DFT-PBEsol predicts that marcasite-type OsP2 [Pnnm] (remark: doubtful) has an average high-frequency dielectric constant of 17.91 and an orientationally averaged refractive index in the long-wavelength limit of 4.233. PBE+D3(BJ) gives SSeW [P-3m1] ((2+2) SL) an average high-frequency dielectric constant of 12.38 and an orientationally averaged refractive index in the long-wavelength limit of 3.519. DFT-PBEsol predicts that BrClCuLi [Pm] ((1+1) SL) has an average high-frequency dielectric constant of 3.918 and an orientationally averaged refractive index in the long-wavelength limit of 1.980. DFT-PBEsol predicts that Ba2BrClF2 [P2_1/m] ((2+2) SL) has an average high-frequency dielectric constant of 3.224 and an orientationally averaged refractive index in the long-wavelength limit of 1.796. DFT-PBE predicts that AlAsGaInP2 [Pmm2] ((1+1) SL) (remark: doubtful) has an average high-frequency dielectric constant of 10.94 and an orientationally averaged refractive index in the long-wavelength limit of 3.307. DFT-PBEsol predicts that ordered AlP0.5As0.5 [R3m] has an average high-frequency dielectric constant of 8.879 and an orientationally averaged refractive index in the long-wavelength limit of 2.980.